* Ta₈Cu (space group No. 139): HSE06 theoretical bandgap 0.00 eV